amorphous In-Zn oxide (In:Zn = 1:2), Zn atom (bonded to 3 O and 1 H; to 4 O without the defect; 1.63 Å from the defect) at an O vacancy holding one H (charge -1; as H on metal; the missing O was bonded to 3 Zn; nearest metals Zn at 1.7 Å, Zn at 1.7 Å, Zn at 2.8 Å, Zn at 3.1 Å and In at 3.1 Å)
functional: LAK on r2SCAN geometries
remark: such values missed their lab check; a learned potential made the glass; it may ionize in a larger cell; metals trap two of the electrons, and in HSE06 such forms are almost never as stable as charge +1; includes a lasting rearrangement of the glass
quadrupole coupling C_Q of ⁶⁷Zn: 9.8 MHz